Simulation summary

r²SCAN run on Sc5Co2In2Ga (space group P4/mbm, tetragonal) finished: states at the Fermi level per eV per atom of its element (Sc 3d) = 0.66, states at the Fermi level per eV per atom of its element (Co 3d) = 0.22, states at the Fermi level per eV per atom of its element (In 5s) = 0.027, states at the Fermi level per eV per atom of its element (In 5p) = 0.34, states at the Fermi level per eV per atom of its element (Ga 4s) = 0.015, states at the Fermi level per eV per atom of its element (Ga 4p) = 0.53